Calculated properties

According to HISS, DB_Si (Si2O back-bond configuration) with added F near the SiO2/Si(001) interface (in the silicon, 1.3 Å away from interface 1) (remark: one site in one model; shallow levels aren't counted; a lower structure may be missing) has a most stable charge state over the full Si bandgap of 0.00 e.